Calculated properties

MACE-MPA-0 (machine-learned potential) gives Hf3Fe (space group #62) an E_form of -0.14 eV/atom.
SCAN+rVV10 predicts that MnTe2 (space group P-3m1) has an electronic DOS in a window of about ±0.2 eV centered on the Fermi energy of 0.363 states/eV per atom, a mean carrier speed at the Fermi energy of 6.899 10⁵ m/s, a spin polarization near EF of 71.09 %, a max. atomic spin moment ms of 3.751 μ_B and an energy relative to the R-3m phase of -6.44 meV atom⁻¹. When MnTe2 (pyrite, Pa-3) is measured, the ordered moment is 5 μB (for Mn).
r²SCAN predicts that InB3NP3 (space group Pm) has an electronic DOS in a window of about ±0.2 eV centered on the Fermi energy of 0.185 states/eV per atom.
PBEsol0 gives Rb2PdH6 (space group #225) (under biaxial strain of +0.5% in the (001) plane) a calculated minimum direct band gap of 5.193 eV, a strain energy per atom of 0.070 meV atom⁻¹ and an average in-plane stress (σxx + σyy)/2 (tensile > 0) of 0.139 GPa.
rVV10 predicts that C12H11Cl3CoN6 (space group #2) (at 3 gigapascals) has a max. atomic spin moment ms of 2.319 μ_B.
GGA-PBEsol gives Mg3Cu2Pb2P4 (space group #164) an electronic DOS in a window of about ±0.4 eV centered on the Fermi energy of 0.174 states/eV per atom.
r²SCAN predicts that Mn2Ge (space group P63/mmc) (-3% uniaxial strain along [0001], other dimensions held) has an electronic DOS in a window of about ±0.2 eV centered on the Fermi energy of 0.674 states/eV per atom, a spin polarization near EF of -23.72 % and a max. atomic spin moment ms of 2.725 μ_B.
HSE gives Ta5Cr4Ni (space group P4/mmm) an average volume per atom of 14.5 Å^3/atom.